Calculated properties

Task: estimate the one-shot HSE06 on r2SCAN+rVV10 orbitals and geometries result for a T-phase (P42/nmc) HfO2 (101) film with 6 layers of metal ions and vacuum on both sides (indexed on a 3.6 × 3.6 × 5.2 Å cell, 1×2 cell, bare, doped with 2 Y for Hf and 1 O vacancy per 89 Å² cell, dopants in the second cation layer) (remark: the same calculation in r2SCAN+rVV10 missed its lab check; the doped film is only metastable; the doped film is only metastable with the dopants in the middle).
Answer: E_seg (vs. film center, negative = favorable) -0.530 eV per Y